Calculated properties

DFT-r2SCAN gives SnSi5C4Ge2 (Cm) a formation energy of 0.34 eV per atom.